Computed values

Calculations on a S-for-O substitution in rutile tin dioxide (uncharged defects at 1E20/cm3, mean over crystal directions) with r2SCAN + T-matrix and Boltzmann transport (remark: this method missed its lab check) yield a lattice contribution to the thermal conductivity at 200 K of 54.1 W/(m·K), a lattice contribution to the thermal conductivity at 400 K of 27.1 W/(m·K) and a lattice contribution to the thermal conductivity at 600 K of 18.1 W/(m·K). With PBEsol (partly with r2SCAN force constants) + T-matrix and Boltzmann transport, we obtain for interstitial Si in AlSb (aluminum antimonide) (#216) (+2 charge state, 1 × 10²⁰ defects per cm³, excluding phonon scattering by free carriers) (remark: the same calculation in r2SCAN missed its lab check on dopants that give free carriers; the defect's scattering is probably a little low) a lattice contribution to the thermal conductivity at 200 K of 33.7 W/(m·K), a lattice contribution to the thermal conductivity at 400 K of 18.0 W/(m·K) and a lattice contribution to the thermal conductivity at 600 K of 12.3 W/(m·K). With PBEsol (partly with r2SCAN force constants) + T-matrix and Boltzmann transport, we obtain for As on Mg's site in MgO (Fm-3m) (neutral, 1 unpaired electron, 1e20 defects/cm³) (remark: the same calculation in r2SCAN missed its lab check; leaves out scattering by the defect's spin or reorientation) a lattice contribution to the thermal conductivity at 200 K of 49.2 W/(m·K), a lattice contribution to the thermal conductivity at 400 K of 28.4 W/(m·K) and a lattice contribution to the thermal conductivity at 600 K of 19.3 W/(m·K). Calculations on W on Si's site in 4H-SiC (P63mc) (4H polytype, quasi-cubic (k) Si site, charge +1, 1 unpaired electron, no free-carrier scattering, 1e20 defects/cm³, averaged over directions) with PBEsol (partly with r2SCAN force constants) + T-matrix and Boltzmann transport (remark: the same calculation in r2SCAN missed its lab check on dopants that give free carriers; the defect's scattering is probably a little low; leaves out scattering by the defect's spin or reorientation; rough, as its electronic state depends on the k-points; the force constants are rough; sensitive to a small gap between the defect's levels) yield a lattice contribution to the thermal conductivity at 200 K of 113 W/(m·K), a lattice contribution to the thermal conductivity at 400 K of 77.7 W/(m·K) and a lattice contribution to the thermal conductivity at 600 K of 60.1 W/(m·K). Calculations on Pb on In's site in ZnInGaO4 (R3m) (ordered model, charge +1, no free-carrier scattering, 1e20 defects/cm³, averaged over directions) with PBEsol (partly with r2SCAN force constants) + T-matrix and Boltzmann transport (remark: the same calculation in r2SCAN missed its lab check on dopants that give free carriers; the defect's scattering is probably a little low; the real, disordered material conducts heat much less well) yield a lattice contribution to the thermal conductivity at 200 K of 32.8 W/(m·K), a lattice contribution to the thermal conductivity at 400 K of 14.5 W/(m·K) and a lattice contribution to the thermal conductivity at 600 K of 9.37 W/(m·K). With r2SCAN + T-matrix and Boltzmann transport, we obtain for an Ir-for-Si substitution in β-silicon nitride (direction-averaged, q = +1, n_def = 1e20 cm⁻³, carrier-phonon scattering not included) (remark: this method missed its lab check on dopants that give free carriers; the defect's scattering is probably a little low; this method makes the pure crystal's conductivity far too high) a lattice contribution to the thermal conductivity at 200 K of 63.2 W/(m·K), a lattice contribution to the thermal conductivity at 400 K of 44.9 W/(m·K) and a lattice contribution to the thermal conductivity at 600 K of 35.0 W/(m·K).